Simulation summary

copper antimony disulfide(102) surface (C2/c, no. 15) by r2SCAN+rVV10 → VBM depth below vacuum 5.30 eV; vs measured: CuSbS2 (phase not stated): ionisation energy 4.98 eV (surface cleaned in vacuo, thermally treated, XPS)